Simulation summary

Task: estimate the r²SCAN with independent particles and HSE06's gap, at 589 nm result for MgBeSe2 [I-42d] (gap: HSE06, wavelength: 589, thickness: 500).
Answer: refractive index at 589 nm, if that lies below the direct gap 2.31 and birefringence at 589 nm, if that lies below the direct gap 0.010

Q: What does r²SCAN with independent particles and HSE06's gap, at 589 nm give for Si6O11(C4H10N2)(OH)2 [C2/c] (gap: HSE06, wavelength: 589, thickness: 500)?
A: The refractive index at 589 nm, if that lies below the direct gap is 1.48 and the birefringence at 589 nm, if that lies below the direct gap is 0.011.

Q: What does r²SCAN with independent particles and HSE06's gap, at 589 nm give for MgGa2GeN4 [I-42m] (gap: HSE06, wavelength: 589, thickness: 500)?
A: The refractive index at 589 nm, if that lies below the direct gap is 2.25 and the birefringence at 589 nm, if that lies below the direct gap is 0.020.

Q: What does r²SCAN+rVV10 with independent particles and HSE06's gap, at 589 nm give for AgAsS2 [R-3] (gap: HSE06, wavelength: 589, thickness: 500)?
A: The refractive index at 589 nm, if that lies below the direct gap is 3.17 and the birefringence at 589 nm, if that lies below the direct gap is 0.447.

Q: What does r²SCAN with independent particles and HSE06's gap, at 589 nm give for BaLa2ZnO5 [I4/mcm] (gap: HSE06, wavelength: 589, thickness: 500)?
A: The refractive index at 589 nm, if that lies below the direct gap is 2.07 and the birefringence at 589 nm, if that lies below the direct gap is 0.018.